First-principles data

initially bare Ru(0001), then modified (added H: 1.3 per nm²), recoil ejection of H from the surface, kick along the outward normal to the H atom, which has 3 H-Ru bonds to the surface and is outermost, 0.76 nm² cell at 0 K; r2SCAN meta-GGA; mean length of its H-Ru bonds to the surface (before the kick) 1.91 Å; QTAIM charge of the kicked H atom prior to the kick -0.26 e; mean Bader charge on the bonded Ru neighbors before the kick 0.02 e